Computed values

Q: What does r²SCAN give for the complex formed by a substitutional germanium impurity and a lattice vacancy in diamond (carbon) (μ_tot(q = -1) = 1 μB, μ_tot(q = -2) = 0 μB) (remark: such values missed their lab check)?
A: The relaxation energy (charge -1, from the geometry of charge -2) is 0.03 eV, the Huang Rhys factor (charge -1, from the geometry of charge -2) is 0.29, the effective phonon energy (charge -1, along the -1/-2 configuration coordinate) is 94 meV, the relaxation energy (charge -2, from the geometry of charge -1) is 0.03 eV, the Huang Rhys factor (charge -2, from the geometry of charge -1) is 0.33 and the effective phonon energy (charge -2, along the -1/-2 configuration coordinate) is 105 meV.

Q: What does transition-state theory on optB88-vdW//r2SCAN+rVV10 (no better than guessing on published processes) give for the initial uptake of MoCl5 after the inhibitor isopropanol (100 Pa; a full layer wherever it stays) on bare W(110) versus amorphous Si3N4 with 4.3 NH2 and 4.3 NH per nm² (precursor at 10 Pa) (remark: r2SCAN+rVV10 missed its lab check on sticking probabilities; first steps on ideal surfaces, not a film's selectivity; one patch of a glass that a learned potential made; the slab has a lower form; this approach missed its lab check on selectivity; uptake on Si3N4 is rough; uptake on W(110) is rough)?
A: The log10 of the uptake rate on W(110) over that on Si3N4 (250 °C) is 0.0, the log10 of the uptake rate on W(110) over that on Si3N4 (400 °C) is 0.0 and the log10 of the uptake rate on W(110) over that on Si3N4 (550 °C) is 0.4.

Task: estimate the DD-RSH-CAM result for the phosphorus interstitial in zinc-blende cadmium sulphide (remark: a lower state may be missing; a further charge may be stable; this method missed its lab check).
Answer: highest stable charge 3 e

Q: What does HSE06 ΔSCF on r2SCAN+rVV10 geometries give for a C atom (in C3H9Si; bonded to 3 H and Si; one of 3 alike) of the adsorbed product of the step O-H* + SiMe3(NMe2) → O-SiMe3* + HNMe2 on α-cristobalite SiO₂ (101) with a trimethylsiloxy grafting density of 2.4 nm⁻² and a surface OH density of 2.4 nm⁻² (surface coverage 0.61 nm⁻²) (remark: its lab check passed, but had no case like this; one of several forms of this termination; the product may have lower forms)?
A: The core-level C 1s binding energy (from the vacuum level of the adsorbate-free surface, calibrated to one measured line) is 288.84 eV.

Task: estimate the B2GP-PLYP-D3(BJ)//ωB97X-D3(BJ) result for the gas-phase dissociative ionization e⁻ + RhH(OAc)2 → Rh(OAc)2⁺ + H + 2 e⁻ (remark: not checked against measurements; a ground state's spin is unsure).
Answer: thermochemical threshold energy at 0 K 11.09 eV

Q: What does ωB97M-V//ωB97X-D3(BJ) give for gaseous ZrCl(OMe)3 (name: chlorotrimethoxozirconium) (remark: not checked against measurements; the ion is at best metastable; a dipole-bound anion wouldn't show in this basis)?
A: The adiabatic electron affinity is -0.02 eV.

Q: What does ωB97X-D3(BJ) give for the reactant complex of the gas-phase protolysis Al(CH3)2Cl + CH3OH → Al(CH3O)(CH3)Cl + CH4 (singlet)?
A: The H-C distance (bond that the reaction forms) is 3.05 Å and the H-C Mayer bond order (bond that the reaction forms) is 0.00.

Task: estimate the ωB97X-D3(BJ) result for gaseous SbF2Br⁺ (doublet, cation of: bromodifluoroantimony).
Answer: zero-point energy 0.124 eV

Q: What does r2SCAN+rVV10 give for a shorted metal-ferroelectric-metal structure of Pca2_1 Hf₀.₅Zr₀.₅O₂(001) with Rh(110) as top and bottom electrodes (8 cation planes thick, ordered alloy, fcc Rh strained to fit the film, abrupt single-domain model, polarization counted from cubic fluorite, polarized from bottom to top, with one O moved from the film's outermost layer into the electrode at the bottom interface, one per 79 Å², neutral cell) (remark: not checked against measurements; the moved atom left the layer that it was put in)?
A: The number of electrons that the defect gives the bottom electrode's own atoms (Bader) is -0.09, the number of electrons that the defect gives the top electrode's own atoms (Bader) is 0.05, the Bader charge of the moved O is -0.85 e and the depth of the moved O past the electrode's first metal plane is -0.12 Å.

Task: estimate the r2SCAN+rVV10 result for tetragonal-phase (P4mm) PbZr₀.₅Ti₀.₅O₃(001) with NiO₂-terminated LaNiO₃(001) top and bottom contacts shorted together (17 cation planes thick, ending in PbO, ordered alloy, cubic perovskite LaNiO3 strained to fit the film, abrupt single-domain model) (remark: not checked against measurements; the electrode is strained by up to 5.1%; sensitive to spin; carriers spilled into the film in r2SCAN+rVV10, so barriers and fields reflect a pinned band edge, not the interface).
Answer: electric displacement field in the film's middle 71.7 μC/cm²

Task: estimate the ωB97M-V/C-PCM//B3LYP-D4 result for H₂O₂-mediated Si–O bond scission in the SiO₂ model cluster Si(OSiH₃)(OH)₂-OSiH₃ in water without cleavage of the etchant's O–O bond (3 additional explicit H₂O, etchant at 1 mol L⁻¹, associative reaction path) (remark: this method missed its lab check).
Answer: Gibbs energy barrier at 25 °C (largest rise from the reactants or any minimum reached first) 84.8 kJ/mol and log10 of the Eyring rate per bond in s⁻¹ (25 °C, 1 mol/L of etchant) -2.1

Q: What does PBEsol on rescaled r2SCAN geometries (VASP) give for Pb_Au at the (111) intrinsic stacking fault in gold (No. 225) (remark: not checked against measurements)?
A: The segregation energy (on the site nearest the fault plane, negative if bound) is -0.132 eV.

Task: estimate the r²SCAN result for N on O's site in amorphous Ga2O3 (at an O site originally bonded to Ga at 1.83 Å, Ga at 1.93 Å, Ga at 1.95 Å, Fermi level at the conduction band minimum, against ½N2 and ½O2) (remark: a learned potential made the glass; not checked against measurements, and a related check on crystals missed; one site in one model).
Answer: formation energy (charge +1) 5.96 eV and formation energy (charge -1) 3.17 eV

Q: What does transition-state theory on rev-vdW-DF2//r2SCAN+rVV10 give for aniline adsorbed on hydroxylated monoclinic ZrO2(-111), with 4.5 bridging OH per nm² (1.33 nm² cell, gas at 10 Pa) (remark: not checked against measurements; includes a rearrangement of the surface)?
A: The log10 of the equilibrium fractional coverage by the intact molecule, ignoring reactions (250 °C) is -0.5.

Task: estimate the transition-state theory on ωB97M(2)//PBE0-D3(BJ) result for the gas-phase reaction InMe2(NEt2) → InMe2(NHEt) + C2H4 (remark: not checked against measurements).
Answer: log10 of the high-pressure rate constant in s⁻¹ (200 °C) -15.9, log10 of the high-pressure rate constant in s⁻¹ (300 °C) -10.7 and log10 of the high-pressure rate constant in s⁻¹ (400 °C) -7.1

Task: estimate the GGA-PBEsol result for Ti-substituted Pca2₁ HfO₂, 25% of cation sites (fully relaxed Hf₂₄Ti₈O₆₄ supercell, one special quasi-random structure) (remark: not checked against measurements).
Answer: mean optical permittivity 5.78

Q: What does transition-state theory on HSE06-D3(BJ)//r2SCAN+rVV10 give for the reaction O-H* + Ru(tmm)(CO)3 → O-Ru(CO)3(tmm·H)* (Ru(tmm)(CO)3 = tricarbonyl(trimethylenemethane)ruthenium) at a full inhibitor layer of 3-hexyne (bound by hexyne + H* → C6H11*; 2.8 per nm²) on Cu₂O(100) surface bearing 5.6 bridging OH groups per nm², representing the native oxide of copper (supercell area 1.43 nm², p_gas = 10 Pa) (remark: not checked against measurements; the product can fall back, so it assumes a further step that takes 1 s; with estimated vibrations)?
A: The log10 of the net rate per site in s⁻¹, ignoring competing reactions (150 °C) is -38.4, the log10 of the net rate per site in s⁻¹, ignoring competing reactions (250 °C) is -33.7 and the log10 of the net rate per site in s⁻¹, ignoring competing reactions (350 °C) is -30.5.

Q: What does DD-PBE0 on HSE06 geometries give for the complex formed by a substitutional aluminum impurity and a substitutional sulfur impurity in silicon-I (charge 0, spin 1/2, about Cs symmetry, nucleus: Si with 4 Si at 2.35 to 2.36 Å, 3.66 Å from the atom with the most spin)?
A: The net spin on the atom (in its Voronoi cell) is 0.019 electrons.

Task: estimate the r2SCAN+rVV10 result for one He atom in amorphous sp² network of BN (TS geometry at one supercell's bottleneck, ringed by 7 B and 7 N atoms and centred 1.7 Å from the nearest atom of the empty host, with a closest He–N contact of 2.19 Å) (remark: the glass is a bond-switching model).
Answer: harmonic wavenumber of the guest with the glass held still (highest mode) 680 cm-1 and harmonic wavenumber of the guest with the glass held still (2nd highest mode) 350 cm-1

Task: estimate the PBE0-D3(BJ)//ωB97X-D3(BJ) result for the gas-phase dissociative electron attachment e⁻ + CH2CHO → CHCHO⁻ + H (parent molecule: vinoxy radical) (remark: not checked against measurements).
Answer: thermochemical threshold energy at 0 K 2.87 eV

Task: estimate the rev-vdW-DF2 result for splitting of molecularly adsorbed P2 into 2 P adatoms on Al/Sc-terminated Al₃Sc(111).
Answer: P-P distance in the transition state (breaking bond) 3.53 Å, magnitude of the transition state's imaginary frequency (rigid slab) 55 cm-1, net Bader charge on the adsorbate in the transition state -3.01 e and zero-point correction to the forward barrier -0.01 eV

Q: What does RPBE//rev-vdW-DF2 give for the NO/Ru(101̄5) adsorption system (remark: the same calculation in rev-vdW-DF2 missed its lab check)?
A: The adsorption energy (negative if bound) is -2.26 eV and the formation energy (against NH3(g), H2O(g) and H2(g)) is 1.84 eV.

Task: estimate the a collision-limit estimate on r2SCAN-D4//PBE0-D3(BJ) result for the gas-phase reaction Ir(MeCp)(C2H4)2 → Ir(C2H4)2 + MeCp (remark: not checked against measurements).
Answer: log10 of an upper bound on the high-pressure rate constant in s⁻¹ (200 °C) -15.7, log10 of an upper bound on the high-pressure rate constant in s⁻¹ (300 °C) -9.3 and log10 of an upper bound on the high-pressure rate constant in s⁻¹ (400 °C) -4.9

Q: What does ωB97M-V/C-PCM//B3LYP-D4 give for aqueous-phase B–F bond cleavage in [B(OH)F₂-F]⁻ by H2O with assistance from HF (dissociative reaction path, 1 M etchant, 3 added explicit waters) (remark: this method missed its lab check; rough, as its top isn't a saddle)?
A: The Gibbs energy barrier at 25 °C (largest rise from the reactants or any minimum reached first) is 82.5 kJ/mol and the log10 of the Eyring rate per bond in s⁻¹ (25 °C, 1 mol/L of etchant) is -1.7.